Calculated properties

tetragonal Co4Ge6Mg (I-42m, tetragonal) by r²SCAN → unit-cell parameter a 6.103 angstrom, c-axis lattice parameter 8.598 angstrom, density 7.215 g/cm^3, average nearest-neighbor distance ⟨d_NN⟩ 2.340 angstrom, minimum interatomic distance 2.278 angstrom
Sn2Ge3SSe4 (Cm), Tl substituting for Sn (next to 6 Se), 1 in 6 by GGA-PBEsol → unit-cell parameter a 6.864 angstrom, b-axis length 4.016 angstrom, c-axis lattice parameter 16.82 angstrom, average distance from the dopant site to its 6 nearest neighbors 3.051 angstrom, ΔV_atom/V_atom -0.450 %
orthorhombic Be2Hg2STe3 (Pmm2, orthorhombic) by r²SCAN → unit-cell parameter a 4.107 angstrom, b-axis length 4.175 angstrom, c-axis lattice parameter 12.23 angstrom
tetragonal Ag3Al4InLa2 (P-4m2, tetragonal), Ag-site Mg (5-fold site), 1 in 12 by r²SCAN → unit-cell parameter a 4.464 angstrom, c-axis lattice parameter 11.06 angstrom, average distance from the dopant site to its 5 nearest neighbors 2.743 angstrom, ΔV_atom/V_atom 0.885 %
orthorhombic Al2Ga3N5 (Imm2, orthorhombic) by r²SCAN → unit-cell parameter a 3.146 angstrom, b-axis length 15.73 angstrom, c-axis lattice parameter 4.440 angstrom
Ag3NO3Se (R3c), As substituting for N, 1 in 4 by r²SCAN → unit-cell parameter a 8.559 angstrom, c-axis lattice parameter 11.81 angstrom, avg. dopant–NN distance 2.430 angstrom, ΔV_atom/V_atom 4.597 %
InGa3Sb4 (R3m) by GGA-PBEsol → unit-cell parameter a 4.395 angstrom, c-axis lattice parameter 86.22 angstrom
orthorhombic Pb8S7Se (Cmmm, orthorhombic), S-site Cl (site 2 of 3), 1 in 14 by r²SCAN → unit-cell parameter a 8.504 angstrom, b-axis length 24.06 angstrom, c-axis lattice parameter 4.262 angstrom, average distance from the dopant site to its 6 nearest neighbors 3.143 angstrom, ΔV_atom/V_atom 0.906 %
L12 Ag3Au (Pm-3m, cubic) by r²SCAN → unit-cell parameter a 4.106 angstrom, density 12.48 g/cm^3, average nearest-neighbor distance ⟨d_NN⟩ 2.904 angstrom, mean bond length at the Ag site for 12-fold coordination 2.904 angstrom
trigonal Co4CuNi2 (P3m1, trigonal), Co-site Ru (site 6 of 8), 12.5% Ru by GGA-PBEsol → unit-cell parameter a 2.495 angstrom, c-axis lattice parameter 28.05 angstrom, average distance from the dopant site to its 12 nearest neighbors 2.507 angstrom, ΔV_atom/V_atom 2.841 %
LuCuAs2 (P4/nmm), Mn substituting for Cu, 1 in 8 by r²SCAN → unit-cell parameter a 3.843 angstrom, c-axis lattice parameter 9.780 angstrom, average distance from the dopant site to its 8 nearest neighbors 2.631 angstrom, ΔV_atom/V_atom 0.937 %
rhombohedral Ga6InP7 (R3m, rhombohedral) by r²SCAN → unit-cell parameter a 3.898 angstrom, c-axis lattice parameter 67.04 angstrom
tetragonal Al6CoCu2Ni3 (P4mm, tetragonal), Ni-site Au (site 2 of 3), 8.33% Au by r²SCAN → unit-cell parameter a 2.896 angstrom, c-axis lattice parameter 17.54 angstrom, average distance from the dopant site to its 8 nearest neighbors 2.601 angstrom, ΔV_atom/V_atom 1.574 %
SrHfIr2Al (I-4m2) by r²SCAN → unit-cell parameter a 4.269 angstrom, c-axis lattice parameter 11.39 angstrom, density 10.84 g/cm^3, average nearest-neighbor distance ⟨d_NN⟩ 2.759 angstrom, minimum interatomic distance 2.625 angstrom
monoclinic AlLaNi (P21/c, monoclinic), Al-site Sn, 1 in 8 by r²SCAN → unit-cell parameter a 6.027 angstrom, b-axis length 6.452 angstrom, c-axis lattice parameter 8.202 angstrom, average distance from the dopant site to its 3 nearest neighbors 2.541 angstrom, ΔV_atom/V_atom 1.310 %
rhombohedral B2BaFe2O7 (R32, rhombohedral) by GGA-PBEsol (remark: not the ground state) → unit-cell parameter a 5.137 angstrom, c-axis lattice parameter 25.40 angstrom
monoclinic FeNbO4 (C2/m, monoclinic), O-site F (site 2 of 4), 1 in 24 by HSE (remark: not the ground state) → unit-cell parameter a 12.58 angstrom, b-axis length 3.841 angstrom, c-axis lattice parameter 6.678 angstrom, average distance from the dopant site to its 2 nearest neighbors 2.030 angstrom, ΔV_atom/V_atom 0.957 %
SnGe5 (P63mc), P substituting for Ge (site 4 of 5), 1 in 40 by r²SCAN → unit-cell parameter a 4.117 angstrom, c-axis lattice parameter 20.29 angstrom, average distance from the dopant site to its 4 nearest neighbors 2.466 angstrom, ΔV_atom/V_atom -0.218 %
NbWSi3C5 (P3m1) by r²SCAN → unit-cell parameter a 3.142 angstrom, c-axis lattice parameter 13.53 angstrom
orthorhombic Fe4Ni3Rh (Pmma, orthorhombic), Ni-site Co (site 3 of 3), 1 in 12 by GGA-PBEsol → unit-cell parameter a 8.217 angstrom, b-axis length 5.049 angstrom, c-axis lattice parameter 4.346 angstrom, average distance from the dopant site to its 12 nearest neighbors 2.528 angstrom, ΔV_atom/V_atom 0.071 %
fcc Cu, substitutional Sn atom, 1 in 27 by r²SCAN → unit-cell parameter a 3.617 angstrom, average distance from the dopant site to its 12 nearest neighbors 2.619 angstrom, ΔV_atom/V_atom 3.350 %
tetragonal FeLaSn3 (I4mm, tetragonal), Fe-site Co, 1 in 5 by r²SCAN → unit-cell parameter a 4.689 angstrom, c-axis lattice parameter 10.87 angstrom, average distance from the dopant site to its 5 nearest neighbors 2.486 angstrom, ΔV_atom/V_atom -0.240 %
InSn (P-6m2), Cd substituting for In, 1 in 18 by r²SCAN (remark: doubtful: the k-mesh, or the interpolation on it, may be too coarse) → unit-cell parameter a 3.255 angstrom, c-axis lattice parameter 5.805 angstrom
Ba2GaAl (R3m) by r²SCAN → unit-cell parameter a 4.499 angstrom, c-axis lattice parameter 27.83 angstrom
tetragonal RuTa2W2 (I4/mmm, tetragonal), Ru-site Fe, 1 in 5 by r²SCAN → unit-cell parameter a 3.181 angstrom, c-axis lattice parameter 15.97 angstrom, average distance from the dopant site to its 8 nearest neighbors 2.719 angstrom, ΔV_atom/V_atom -0.374 %
Mg5Zn3O8 (P2/m), Ca substituting for Mg (site 2 of 3), 1 in 10 by r²SCAN → unit-cell parameter a 5.224 angstrom, b-axis length 3.025 angstrom, c-axis lattice parameter 10.00 angstrom, average distance from the dopant site to its 6 nearest neighbors 2.237 angstrom, ΔV_atom/V_atom 2.917 %
C54-Si2Ti, Ti-site Cd, 1 in 12 by r²SCAN → unit-cell parameter a 4.779 angstrom, b-axis length 8.311 angstrom, c-axis lattice parameter 8.598 angstrom, average distance from the dopant site to its 10 nearest neighbors 2.831 angstrom, ΔV_atom/V_atom 1.963 %
tetragonal AlGa6Mg (P4/mmm, tetragonal) by r²SCAN → unit-cell parameter a 4.177 angstrom, c-axis lattice parameter 8.013 angstrom
monoclinic CoFeNiPd (P2/m, monoclinic) by GGA-PBEsol → unit-cell parameter a 4.449 angstrom, b-axis length 2.558 angstrom, c-axis lattice parameter 4.464 angstrom, density 9.792 g/cm^3, average nearest-neighbor distance ⟨d_NN⟩ 2.527 angstrom, mean bond length at the Pd site for 12-fold coordination 2.560 angstrom
monoclinic Al6CuNi2Pt3 (P2/m, monoclinic), Ni-site Fe, 1 in 4 by GGA-PBEsol → unit-cell parameter a 5.761 angstrom, b-axis length 3.179 angstrom, c-axis lattice parameter 9.175 angstrom, average distance from the dopant site to its 14 nearest neighbors 2.741 angstrom, ΔV_atom/V_atom -0.232 %
Heusler AlNi2V, Ni-site Co, 1 in 16 by r²SCAN → unit-cell parameter a 5.750 angstrom, average distance from the dopant site to its 8 nearest neighbors 2.495 angstrom, ΔV_atom/V_atom 0.085 %
orthorhombic PdPt5Zn2 (Pbam, orthorhombic) by r²SCAN → unit-cell parameter a 5.490 angstrom, b-axis length 11.00 angstrom, c-axis lattice parameter 3.902 angstrom